Calculated properties

With GGA-PBEsol, we obtain for Hf3TiBi2As2 (No. 164) (P-3m1-type order, 0% pairs of dissimilar atoms) a density of states within about 0.4 eV of the Fermi level of 0.351 states/eV per atom and an energy relative to the P3m1 order of 3.289 meV/atom.
With GGA-PBEsol, we obtain for weberite-type Ag2Te2O7 (+1.5% biaxial strain in (001), no Poisson relaxation) (remark: doubtful: the average over energy may be far from the value at the Fermi level itself, and can even change the other way) a density of states within about 0.4 eV of the Fermi level of 0.336 states/eV per atom.
With BEEF-vdW, we obtain for FeGa2Al6 (No. 189) (uud state) a density of states within about 0.4 eV of the Fermi level of 0.341 states/eV per atom, a spin polarisation near the Fermi level of 0.83 %, a largest spin moment on one atom of 0.568 μB and an energy relative to the parallel start of -3.343 meV per Fe atom.
With BLYP, we obtain for CrAu3 (No. 194) (uudd state) a density of states within about 0.4 eV of the Fermi level of 0.451 states/eV per atom, a largest spin moment on one atom of 3.922 μB and an energy relative to the parallel start of -40.76 meV per Cr atom.
Calculations on FeAu12In3 (No. 123) with GGA-PBEsol yield a density of states within about 0.4 eV of the Fermi level of 0.513 states/eV per atom, a spin polarisation near the Fermi level of -36.37 % and a largest spin moment on one atom of 3.134 μB.
Calculations on Co2Cu5Ni5 (No. 12) (at the lattice parameters of Co2Pt5Ni5) with r2SCAN+rVV10 yield a density of states within about 0.4 eV of the Fermi level of 0.943 states/eV per atom, a spin polarisation near the Fermi level of -63.12 % and a largest spin moment on one atom of 2.136 μB.
Calculations on W2Re2S5Te3 (No. 156) (+2% (0001) biaxial strain) with HSE06+D3(BJ) yield a density of states within about 0.4 eV of the Fermi level of 0.305 states/eV per atom.
Calculations on Hf3Co6B3Si2Ge (No. 42) (-0.75% (001) biaxial strain) with GGA-PBEsol yield a density of states within about 0.4 eV of the Fermi level of 0.516 states/eV per atom, an energy relative to the unstrained cell of 1.638 meV/atom and a mean in-plane stress, positive in tension of -3.090 GPa.